Calculated properties

Task: estimate the transition-state theory on rev-vdW-DF2//r2SCAN+rVV10 result for the reaction O-Ga(NMe2)2* + H → O-Ga(NMe2)* + HNMe2 (ligand's removal by a hydrogen atom; following O-H* + Ga(NMe2)3 → O-Ga(NMe2)2* + HNMe2; the grafted Ga is bonded to one O and one OH of the surface) on α-cristobalite SiO2(101) with 4.9 Q3 silanols (single Si-OH) per nm² (1.63 nm² surface cell) (remark: not checked against measurements; the saddle may be that of another motion).
Answer: log10 of the rate of crossing the barrier in s⁻¹ (from the gas at 1 Torr, per free site, 100 °C) 5.0, log10 of the rate of crossing the barrier in s⁻¹ (from the gas at 1 Torr, per free site, 200 °C) 5.1, log10 of the rate of crossing the barrier in s⁻¹ (from the gas at 1 Torr, per free site, 300 °C) 5.2 and log10 of the rate of crossing the barrier in s⁻¹ (from the gas at 1 Torr, per free site, 400 °C) 5.2